- alpha-alumina [R-3c], V_{Al}-C_{Al} associate, charge -1, spin 1/2, about C1 symmetry, nucleus: O with 4 Al at 1.86 to 2.05 Å, 2.32 Å from the atom with the most spin: r2SCAN on HSE06 geometries (remark: in a test radical the isotropic part was over 25% off the all-electron value) ¹⁷O A_iso -28.3 MHz, b(¹⁷O) in A∥ = a + 2b -21.0 MHz
- m-zirconia, La_{Zr}, charge 0, spin 1/2, about C1 symmetry, nucleus: O with 1 O at 2.10 Å and 4 Zr at 2.21 to 2.47 Å, 2.1 Å from the atom with the most spin: r2SCAN on HSE06 geometries (remark: a lower, rearranged state exists; in a test radical the isotropic part was over 25% off the all-electron value) ¹⁷O A_iso -91.8 MHz, b(¹⁷O) in A∥ = a + 2b -69.8 MHz
- monoclinic hafnium oxide, N_{O}-Al_{Hf} associate, charge -1, spin 1/2, on the O site with 3 Hf at a mean 2.08 Å, about C1 symmetry, nucleus: O with 4 Hf at 2.12 to 2.27 Å, 3.03 Å from the atom with the most spin: PBEsol on HSE06 geometries (remark: this charge is never the stable one) ¹⁷O A_iso -4.46 MHz, b(¹⁷O) in A∥ = a + 2b -2.38 MHz, ¹⁷O quadrupolar coupling constant C_Q -0.67 MHz, local spin population from Voronoi analysis 0.016 electrons
- zincite (zinc oxide), Hᵢ-N_{O} associate, charge +1, spin 1/2, about Cs symmetry, nucleus: O with 4 Zn at 1.91 to 2.00 Å, 3.23 Å from the atom with the most spin, mean of 2 alike: hybrid DFT (HSE06) ¹⁷O A_iso -2.65 MHz, b(¹⁷O) in A∥ = a + 2b -4.19 MHz, ¹⁷O quadrupolar coupling constant C_Q -0.91 MHz, quadrupolar asymmetry parameter η_Q 0.48, local spin population from Voronoi analysis 0.022 electrons, l = 1 component of the spin population in the atom's PAW sphere 0.020 electrons
- HfSiO4 [I41/amd], N on O's site, charge +3, spin 1, about C1 symmetry, nucleus: O with 1 Si at 1.63 Å and 2 Hf at 2.10 to 2.26 Å, 2.88 Å from the atom with the most spin: r2SCAN on HSE06 geometries (remark: this charge is never the stable one; a lower, rearranged state exists; in a test radical the isotropic part was over 25% off the all-electron value) ¹⁷O A_iso -1.98 MHz, b(¹⁷O) in A∥ = a + 2b -1.21 MHz
- quartz (silica) [P3₂21], Mg_{Si}-F_{O} associate, charge 0, spin 1/2, about C1 symmetry, nucleus: O with 1 Si at 1.67 Å and 1 Mg at 1.99 Å, with the most spin: DD-PBE0 on HSE06 geometries (remark: HSE06, which gave the structure, may spread the hole too far) ¹⁷O A_iso -55.1 MHz, b(¹⁷O) in A∥ = a + 2b -136 MHz, ¹⁷O quadrupolar coupling constant C_Q -15.7 MHz, local spin population from Voronoi analysis 0.928 electrons
- IGZO [P2/m], V_{Zn}-W_{In} associate, Ga and Zn ordered in rows, charge +2, spin 1/2, on the In site with 6 O at a mean 2.19 Å, about C1 symmetry, nucleus: O with 2 Ga at 1.86 to 2.18 Å and 2 Zn at 2.01 to 2.02 Å, 2.55 Å from the atom with the most spin: r2SCAN on HSE06 geometries (remark: not fully relaxed; in a test radical the isotropic part was over 25% off the all-electron value) ¹⁷O A_iso -17.1 MHz, b(¹⁷O) in A∥ = a + 2b -18.0 MHz
- HfZrO4 [Pc], vacancy of Hf, polar orthorhombic phase, Hf and Zr in alternate (001) planes, charge -3, spin 1/2, about C1 symmetry, nucleus: O with 2 Zr at 2.15 to 2.31 Å, 2 Hf at 2.16 to 2.26 Å and 1 O at 2.20 Å, 2.2 Å from the atom with the most spin: DD-PBE0 on HSE06 geometries (remark: this charge is never the stable one) ¹⁷O A_iso -52.7 MHz, b(¹⁷O) in A∥ = a + 2b -30.5 MHz, ¹⁷O quadrupolar coupling constant C_Q -2.45 MHz, local spin population from Voronoi analysis 0.179 electrons